Si1−xGex (x = 0.375)/Si heterojunction, strained to Si0.65625Ge0.34375 (001) by HSE06 with spin–orbit coupling -> conduction band offset (Si relative to Si0.625Ge0.375) -0.315 eV, valence band offset (Si0.625Ge0.375 relative to Si) 0.218 eV, calculated E_g(Si0.625Ge0.375) 0.994 eV, calculated E_g(Si) 0.896 eV